Calculations on La3Bi6SbAs2 (C2/m) with GGA-PBEsol (remark: without LO-TO splitting) yield a highest zone-center phonon frequency of 137 cm-1.